{"formula": "KBa₃O₂", "sg": "Cmcm, no. 63", "xc": "r²SCAN", "remark": "the magnetic order is undecided", "total magnetic moment per atom [μB/atom]": 0.07}
{"formula": "D03 LaMg₃", "case": "(110) slab", "xc": "r²SCAN", "E_surf [J/m2]": 0.91}
{"formula": "Pd₃As₂Se", "sg": "P6₃/mmc, no. 194", "xc": "r²SCAN", "shear modulus G [GPa]": 26, "Young's modulus E [GPa]": 73}
{"formula": "TiTaB₂", "sg": "Pmc2₁, no. 26", "xc": "r²SCAN", "total magnetic moment per atom [μB/atom]": 0.00}
{"formula": "VO2", "sg": "C2/m", "case": "(001) surface", "xc": "r²SCAN", "E_surf [J/m2]": 0.61}
{"formula": "Ge₃Si", "sg": "P-4m2, no. 115", "xc": "HSE", "calculated band-gap energy [eV]": 0.89}
{"formula": "BaNb₂Si₄O₁₄", "sg": "Cmm2, no. 35", "xc": "r²SCAN", "total magnetic moment per atom [μB/atom]": 0.00}
{"formula": "Mg₈CuAg₇Sb₈", "sg": "F-43m, no. 216", "case": "(100) slab", "xc": "r²SCAN+rVV10", "E_surf [J/m2]": 0.83}
{"formula": "W₂RuB₆", "sg": "Cmcm, no. 63", "xc": "r²SCAN", "formation enthalpy [eV atom⁻¹]": -0.35}
{"formula": "TlSb₃S₅", "sg": "P2₁/c, no. 14", "xc": "r²SCAN+rVV10", "static dielectric constant ε_0": 41.9}
{"formula": "Hf₈C₄N₃", "sg": "C2/m, no. 12", "case": "(001) slab", "xc": "r²SCAN", "E_surf [J/m2]": 1.86}
{"formula": "HfP2O7", "sg": "P21/c", "xc": "r²SCAN", "formation enthalpy [eV atom⁻¹]": -2.89}
{"formula": "Ti2NbCN2", "sg": "R3m", "xc": "r²SCAN", "atomic volume [Å3/atom]": 10.1}
{"formula": "beta-NaFeO2-type magnesium tin nitride", "xc": "Boltzmann equation in r²SCAN+rVV10", "coherence fraction κ_C/(κ_P + κ_C) at room temperature from r2SCAN BTE calculations [%]": 0.21, "r2SCAN Boltzmann-transport lattice thermal conductivity anisotropy (highest/lowest direction) at room temperature": 1.17, "minimum principal component of κ_ph(300 K) from the BTE at the r²SCAN level [W m⁻¹ K⁻¹]": 41.98, "average phonon linewidth-to-frequency ratio at room temperature from the Boltzmann transport equation with r2SCAN [%]": 0.35, "mean phonon thermal conductivity κ_ph at room temperature calculated using r2SCAN with van der Waals corrections [W m⁻¹ K⁻¹]": 45.0}
{"formula": "CaY₃O₂N₂", "sg": "C2/m, no. 12", "xc": "r²SCAN", "formation enthalpy [eV atom⁻¹]": -2.58}
{"formula": "HfWRe₂N₆", "sg": "Cmcm, no. 63", "xc": "r²SCAN", "total magnetic moment per atom [μB/atom]": 0.00}
{"formula": "Nb₂Mo₂C₃", "sg": "C2/m, no. 12", "xc": "r²SCAN", "compression modulus [GPa]": 228}
{"formula": "Mg3InB4", "sg": "P-6m2", "xc": "r²SCAN", "density [g/cm^3]": 3.81, "energy above the lowest-energy combination of other phases [meV atom⁻¹]": 16, "cohesive energy (E_coh) [eV atom⁻¹]": 4.19, "total DOS at the Fermi energy [per eV per atom]": 0.20}
{"formula": "Be₆Al₄Si₈C₁₁N₄", "sg": "P3m1, no. 156", "xc": "Boltzmann equation in r²SCAN+rVV10", "coherence fraction κ_C/(κ_P + κ_C) at room temperature from r2SCAN BTE calculations [%]": 0.62, "average phonon linewidth-to-frequency ratio at room temperature from the Boltzmann transport equation with r2SCAN [%]": 0.32, "mean phonon thermal conductivity κ_ph at room temperature calculated using r2SCAN with van der Waals corrections [W m⁻¹ K⁻¹]": 111.4}
{"formula": "Y₇ZrW₄N₁₆", "sg": "R-3m, no. 166", "xc": "r²SCAN", "compression modulus [GPa]": 188}
{"formula": "scandium oxide", "sg": "Pna2₁, no. 33", "case": "(201) slab", "xc": "r²SCAN", "E_surf [J/m2]": 1.47}
{"formula": "MgSiTeO₆", "sg": "P4₂nm, no. 102", "xc": "HSE", "calculated smallest valence-to-conduction band separation at the same k-point [eV]": 3.61, "bandgap calculated with spin–orbit coupling (SOC) [eV]": 3.62}
{"formula": "TiMo₂Si₆", "sg": "Fmmm, no. 69", "xc": "r²SCAN", "shear modulus G [GPa]": 159, "Young's modulus E [GPa]": 373}
{"formula": "LiZr4S7", "sg": "R3m", "xc": "r²SCAN+rVV10", "compression modulus [GPa]": 49}
{"formula": "FeNi₂", "sg": "I4/mmm, no. 139", "xc": "r²SCAN", "atomic volume [Å3/atom]": 10.9}
{"formula": "calcium orthogermanate", "sg": "Pbca, no. 61", "xc": "HSE", "calculated band-gap energy [eV]": 5.23}
{"formula": "erbium chloride", "sg": "I4/m, no. 87", "xc": "r²SCAN+rVV10", "remark": "4f levels left out", "calculated smallest valence-to-conduction band separation at the same k-point [eV]": 5.36}
{"formula": "CsCl-type LaMg", "xc": "r²SCAN", "logarithmic moment ω_log of the Eliashberg spectral function at the r2SCAN level [meV]": 9.4, "r2SCAN London penetration depth λ_L in the clean limit [nm]": 70, "coherence length ξ of the defect-free superconductor calculated with the r2SCAN functional [nm]": 184, "Fermi-surface variation of the superconducting energy gap Δ calculated with r2SCAN [%]": 38, "twice the first moment of the Eliashberg function α²F(ω) [meV²]": 105}
{"formula": "RuRh2Si4", "sg": "I41/a", "xc": "r²SCAN", "shear modulus G [GPa]": 117, "Young's modulus E [GPa]": 295}
{"formula": "GaAlTe₃", "sg": "Cmc2₁, no. 36", "xc": "r²SCAN", "compression modulus [GPa]": 26}
{"formula": "IrAl₄", "sg": "C2/m, no. 12", "xc": "r²SCAN", "RMS Fermi velocity v_F,rms [10⁵ m/s]": 7.67, "ω_p,a [eV]": 2.92, "plasma frequency along the b axis [eV]": 6.10, "ω_p (E ∥ c) [eV]": 3.65}
{"formula": "Zn₂PdO₃", "sg": "P4₂/mmc, no. 131", "xc": "r²SCAN", "formation enthalpy [eV atom⁻¹]": -1.26}